Simulation summary

| crystal | system | functional | remark | result |
|---|---|---|---|---|
| Al2O3(0001) (α phase, clean surface) | C atom (in C3H9Si; bonded to 3 H and Si; C-Si 1.85 Å; one of 2 alike) of the adsorbed product of the step SiMe3Cl → SiMe3* + Cl*, adsorption density 0.73 nm⁻² | r²SCAN ΔSCF on r²SCAN+rVV10 geometries | its lab check passed, but had no case like this; the product may have lower forms | core-level C 1s binding energy (from the vacuum level of the adsorbate-free surface, calibrated to one measured line) 288.36 eV |
| bare RuAl(110) | C atom (in CH3; bonded to 3 H, and to 2 Ru of the surface) of reacted GaMe3 (split into CH3Ga (on Ru), CH3 (on Ru) and CH3 (on Al and Ru)), coverage 1.00 per nm² | r²SCAN ΔSCF on r²SCAN+rVV10 geometries | its lab check passed, but had no case like this; other products may be lower | core-level C 1s binding energy (from the Fermi level, calibrated to one measured line) 283.88 eV |
| TiN(111), with a full layer of NH in the places of the next N | C atom (in C6H18HfN3; bonded to 3 H and N; one of 6 alike) of the adsorbed product of the step N-H* + Hf(NMe2)4 → N-Hf(NMe2)3* + HNMe2, coverage 1.08 per nm² | RPBE ΔSCF on r²SCAN+rVV10 geometries | its lab check passed, but had no case like this; an idealized termination; the product may have lower forms; the hole is probably overscreened in this small cell | core-level C 1s binding energy (from the Fermi level, calibrated to one measured line) 285.79 eV |
| Si(100)-(2×1), with one Cl on each dimer atom | C atom (in CH3; bonded to 3 H, and to Si of the surface) of reacted HfCp2Me2 (split into C11H13ClHf (with Cl from the slab, with no bond to the surface) and CH3 (on Si)), coverage 0.85 per nm² | r²SCAN ΔSCF on r²SCAN+rVV10 geometries | its lab check passed, but had no case like this; other products may be lower | core-level C 1s binding energy (from the vacuum level of the adsorbate-free surface, calibrated to one measured line) 289.05 eV |
| (0001)-oriented β-Si3N4 with surface concentrations of 6.0 × 10¹⁴ NH2/cm² and 6.0 × 10¹⁴ NH/cm² | C atom (bonded to 3 H and Zn; one of 2 alike) of intact adsorbed ZnMe2, adsorption density 0.67 nm⁻² | PBEsol ΔSCF on r²SCAN+rVV10 geometries | its lab check passed, but had no case like this | core-level C 1s binding energy (from the vacuum level of the adsorbate-free surface, calibrated to one measured line) 287.31 eV |
| bare Cu(111) slab | C atom (bonded to 2 H and 2 C; one of 2 alike) of intact adsorbed tricarbonyl(1,3-cyclohexadiene)ruthenium, adsorption density 1.14 nm⁻² | RPBE ΔSCF on r²SCAN+rVV10 geometries | its lab check passed, but had no case like this; at best metastable, as a reacted form is lower; the hole is probably overscreened in this small cell; a charge-transfer final state, so the main line may lie higher | core-level C 1s binding energy (from the Fermi level, calibrated to one measured line) 285.33 eV |
| SiO2 (amorphous, dried, strained and exposed Si, free OH: 1.4/nm²) | C atom (bonded to 3 H and Si; C-Si 1.84 Å) of intact adsorbed SiMe3(OEt), adsorption density 0.69 nm⁻² | r²SCAN ΔSCF on r²SCAN+rVV10 geometries | its lab check passed, but had no case like this; one small patch, and a learned potential made the glass; the surface is metastable, as it has a lower form | core-level C 1s binding energy (from the vacuum level of the adsorbate-free surface, calibrated to one measured line) 289.90 eV |
| bare W(110) slab | C atom (in C3H9Si; bonded to 3 H and Si) of reacted SiMe3Cl (split into C3H9Si (on W) and Cl (on W)), adsorption density 0.88 nm⁻² | r²SCAN ΔSCF on r²SCAN+rVV10 geometries | its lab check passed, but had no case like this; other products may be lower | core-level C 1s binding energy (from the Fermi level, calibrated to one measured line) 283.74 eV |